Simulation summary

formula; space group; functional; structural energy difference relative to the R3c form [meV per atom]
BiScO3 (bismuth scandium oxide); Pm-3m, No. 221; PBE; 326.0